Formula & Space group & Case & Functional & Remark & Result \\
\hline
NiSnTe$_{2}$ & R$\bar{3}$m & - & MACE-MPA-0 (machine-learned potential) & - & lowest zone-center optical phonon frequency (negative if imaginary) 57.46 1/cm \\
TaMo$_{4}$ & I4/m & +1.2% biaxial strain in the (001) plane & DFT-r2SCAN & without LO-TO splitting & top zone-centre optical mode 255 1/cm \\
Ca$_{2}$LaGaN & P4/mmm & - & DFT-PBEsol & - & lowest zone-center optical phonon frequency (negative if imaginary) 54.59 1/cm \\
Nb$_{6}$WPt & I4/mmm & - & MACE-MPA-0 (machine-learned potential) & - & lowest zone-center optical phonon frequency (negative if imaginary) 100.5 1/cm \\
Al2CS & P-4m2 & - & MACE-MPA-0 (machine-learned potential) & - & average volume per atom 15.3 Å3/atom \\
HfSSe & P3m1 & at 6 GPa & HSE06+D3(BJ) & - & calculated VBM–CBM gap 0.48 eV \\
1T-titanium(IV) telluride & - & - & DFT (LDA) & - & lowest zone-center optical phonon frequency (negative if imaginary) 103.5 1/cm \\
Rh$_{7}$Ga & Fm$\bar{3}$m & on the lattice of Co7Ga & DFT-r2SCAN & doubtful & N(E) within ~0.2 eV of E$_{F}$ 0.775 states/eV per atom \\